DFT results

| formula | case | theory | remark | log10(k/s⁻¹) from the adsorbed state at 250 °C |
|---|---|---|---|---|
| amorphous SiO2 with 4.1 OH per nm² | reaction Hthd → thd* + H* (by O-H scission, opening one of the surface's Si-O bonds; Hthd = 2,2,6,6-tetramethyl-3,5-heptanedione (enol)), 1.45 nm² cell, gas at 10 Pa | transition-state theory on HSE06-D3(BJ)//r²SCAN+rVV10 | r2SCAN+rVV10 missed its lab check on sticking probabilities; one patch of a glass that a learned potential made; the slab has a lower form; with estimated vibrations | -1.8 |